Simulation summary

Q: What does MACE-MPA-0 (machine-learned potential) give for Sb substituting for Sn in SnSi2O6 (space group C2) (1 in 4)?
A: The substitution energy is 1.3 eV.

Q: What does HSEsol give for a (11-20) film of CdSiAs2 (about 8 Å thick (on the ordered crystal's own axes), with Bi for the outermost As)?
A: The electron affinity is 4.1 eV.

Q: What does PET-MAD-S 1.6 (machine-learned potential) give for an Al$_{\mathrm{Sn}}$ center in SnPb$_{2}$Se$_{2}$Te (space group C2/m) (site fraction 1/5)?
A: The substitution energy is -0.1 eV.

Task: estimate the PBE+D3(BJ) result for a (010) surface slab of Ba$_{2}$GeSi (roughly 8 angstroms thick, using the ordered phase's crystallographic axes, outermost silicon atoms replaced by antimony).
Answer: density of states within about 0.2 eV of the Fermi level 0.826 states/eV per atom